Task: estimate the GFN1-xTB (tight binding) result for GaAl3P3As (space group Cm, #8) (+1% biaxial strain in the (001) plane).
Answer: E_strained − E_unstrained 1.570 meV/atom and average in-plane stress (tensile positive) 1.127 GPa

Task: estimate the PET-MAD-S 1.6 (machine-learned potential) result for MgZnSnSe4 (space group I-4) (+1.5% shear strain between [001] and [100]).
Answer: E_strained − E_unstrained 0.537 meV/atom and shear stress component 0.417 GPa

Task: estimate the PBE+D3(BJ) result for TiSnS3Se (space group P3m1) (+0.8% biaxial strain in the (0001) plane).
Answer: E_strained − E_unstrained 1.258 meV/atom and average in-plane stress (tensile positive) 1.100 GPa

Q: What does PET-OMat-S (machine-learned potential) give for CaCu5-type LaCo5 (space group P6/mmm, #191) (+1.2% biaxial strain in the (11-20) plane)?
A: The E_strained − E_unstrained is 0.453 meV/atom and the average in-plane stress (tensile positive) is 0.490 GPa.

Task: estimate the PBE+D3(BJ) result for La2Cl3I3 (space group Amm2) (+1.5% uniaxial strain along [100]).
Answer: E_strained − E_unstrained 0.908 meV/atom and uniaxial stress (tension positive) 0.593 GPa

Q: What does SevenNet-0 (machine-learned potential) give for a sheet of BiTeCl (+1.6% uniaxial strain along a shortest lattice vector)?
A: The E_strained − E_unstrained is 0.743 meV/atom and the uniaxial stress (tension positive) is 0.272 N/m.

Task: estimate the DFT (LDA) result for Sc2InGaO6 (space group R3) (+1% biaxial strain in the (0001) plane).
Answer: E_strained − E_unstrained 2.551 meV/atom and average in-plane stress (tensile positive) 3.641 GPa

Q: What does DFT-PBEsol give for a nanosheet of C (carbon) (+3% biaxial strain in its plane)?
A: The E_strained − E_unstrained is 57.28 meV/atom and the mean in-plane stress (σ_xx + σ_yy)/2 (negative in compression) is 10.98 N/m.

Task: estimate the DFT-PBE result for ScCd4 (space group I4/m, #87) (-3% uniaxial strain along [001]) (remark: doubtful: it includes the strain energy of another functional's geometry).
Answer: E_strained − E_unstrained 9.109 meV/atom

Q: What does PET-OMat-S (machine-learned potential) give for InGaAl2P4 (space group P3m1, #156) (+1.5% biaxial strain in the (0001) plane)?
A: The E_strained − E_unstrained is 4.954 meV/atom and the average in-plane stress (tensile positive) is 2.325 GPa.

Task: estimate the TPSS result for RbZn4As3 (space group P4/mmm, #123) (+1.6% uniaxial strain along [110]).
Answer: E_strained − E_unstrained -0.254 meV/atom and uniaxial stress (tension positive) 0.682 GPa

Q: What does PW91 give for SrTl (space group Pm-3m) (+2.4% biaxial strain in the (001) plane) (remark: doubtful)?
A: The E_strained − E_unstrained is 5.478 meV/atom.

Q: What does DFT-PBEsol give for anatase titanium(IV) oxide (-2% biaxial strain in the (001) plane)?
A: The E_strained − E_unstrained is 7.934 meV/atom and the average in-plane stress (tensile positive) is -5.394 GPa.

Task: estimate the DFT-PBEsol result for MgHf2O5 (space group Cmcm, #63) (+1% biaxial strain in the (010) plane).
Answer: E_strained − E_unstrained 1.941 meV/atom and average in-plane stress (tensile positive) 2.649 GPa

Q: What does PBEsol+D3 give for CdZn3O4 (space group Cm) (+1.2% biaxial strain in the (001) plane)?
A: The E_strained − E_unstrained is 1.384 meV/atom and the average in-plane stress (tensile positive) is 1.307 GPa.

Q: What does DFT-PBEsol give for a sheet of Sb4S3Se3 (+1% biaxial strain in its plane)?
A: The E_strained − E_unstrained is 0.897 meV/atom and the mean in-plane stress (σ_xx + σ_yy)/2 (negative in compression) is 0.422 N/m.

Task: estimate the SevenNet-0 (machine-learned potential) result for monoclinic barium bismuth oxide (space group C2/m, #12) (+1.5% biaxial strain in the (001) plane, other dimensions held).
Answer: E_strained − E_unstrained 5.149 meV/atom and average in-plane stress (tensile positive) 3.058 GPa

Q: What does DFT-PBEsol give for ordered Ta0.5Nb0.5P (space group Imm2, #44) (+2% biaxial strain in the (001) plane)?
A: The E_strained − E_unstrained is 14.95 meV/atom and the average in-plane stress (tensile positive) is 7.784 GPa.

Task: estimate the MACE-MPA-0 (machine-learned potential) result for LaFeSi (space group P4/nmm, #129) (-1% uniaxial strain along [110]).
Answer: E_strained − E_unstrained 0.874 meV/atom and uniaxial stress (tension positive) -1.444 GPa

Q: What does SevenNet-l3i5 (machine-learned potential) give for SrCaTi2O6 (space group Cmmm, #65) (+2% biaxial strain in the (001) plane)?
A: The E_strained − E_unstrained is 8.540 meV/atom and the average in-plane stress (tensile positive) is 5.642 GPa.

Task: estimate the revPBE result for InGa5P5As (space group P3m1, #156) (+1% uniaxial strain along [0001]).
Answer: E_strained − E_unstrained 0.907 meV/atom and uniaxial stress (tension positive) 1.302 GPa

Task: estimate the DFT-PBE result for PbCdSSe (space group P6_3mc, #186) (-2.25% uniaxial strain along [0001], other dimensions held).
Answer: E_strained − E_unstrained 3.524 meV/atom and uniaxial stress (tension positive) -1.615 GPa

Q: What does DFT-PBEsol give for Sr6Ru2ZnO12 (space group C2/m, #12) (-2.4% biaxial strain in the (001) plane)?
A: The E_strained − E_unstrained is 12.86 meV/atom and the average in-plane stress (tensile positive) is -6.497 GPa.

Task: estimate the PBE+D3(BJ) result for chalcopyrite CuTlSe2 (-0.75% biaxial strain in the (110) plane).
Answer: E_strained − E_unstrained 0.757 meV/atom and average in-plane stress (tensile positive) -0.646 GPa

Q: What does GFN1-xTB (tight binding) give for ordered Ge0.75Si0.25 (space group P-6m2, #187) (+1.5% uniaxial strain along [0001])?
A: The E_strained − E_unstrained is 1.881 meV/atom and the uniaxial stress (tension positive) is 1.681 GPa.

Task: estimate the PET-OMat-S (machine-learned potential) result for Pd3Bi2Se2 (space group C2/m, #12) (+1% biaxial strain in the (100) plane).
Answer: E_strained − E_unstrained 1.031 meV/atom and average in-plane stress (tensile positive) 0.702 GPa

Task: estimate the DFT-PBEsol result for In3GaN4 (space group P3m1) (+0.5% biaxial strain in the (0001) plane).
Answer: E_strained − E_unstrained 0.520 meV/atom and average in-plane stress (tensile positive) 1.302 GPa

Q: What does DFT-r2SCAN give for InGaAl2Se6 (space group Cm) (-1.2% biaxial strain in the (001) plane)?
A: The E_strained − E_unstrained is 2.285 meV/atom and the average in-plane stress (tensile positive) is -1.028 GPa.

Q: What does rev-vdW-DF2 give for SnPbBr4 (space group P2/m, #10) (+5.4% shear strain between [010] and [001])?
A: The E_strained − E_unstrained is 3.284 meV/atom and the shear stress component is 0.566 GPa.

Task: estimate the DFT-r2SCAN result for cubic strontium titanium trioxide (space group Pm-3m, #221) (+2% biaxial strain in the (001) plane).
Answer: E_strained − E_unstrained 10.72 meV/atom and average in-plane stress (tensile positive) 7.184 GPa

Q: What does MACE-MPA-0 (machine-learned potential) give for ScCu2GaO4 (space group P-3m1) (-3% biaxial strain in the (0001) plane)?
A: The E_strained − E_unstrained is 15.00 meV/atom and the average in-plane stress (tensile positive) is -6.630 GPa.

Task: estimate the PET-OMat-S (machine-learned potential) result for BAl5N5P (space group P3m1, #156) (+2.4% uniaxial strain along [0001], other dimensions held).
Answer: E_strained − E_unstrained 7.038 meV/atom and uniaxial stress (tension positive) 8.476 GPa